Simulation summary

monoclinic HfO2 (P21/c), Cr on Hf's site, net spin 3 μB at charge -1 and 4 μB at charge -2 | r²SCAN (remark: from an extrapolated curve; such values missed their lab check) | relaxation energy (charge -2, from the geometry of charge -1) 1.12 eV